revPBE+D3(BJ) run on ordered Sn0.5Ge0.5S0.25Se1.75 (Cm, #8) (remark: doubtful: it includes the strain energy of another functional's geometry) finished: formation enthalpy = -0.27 eV per atom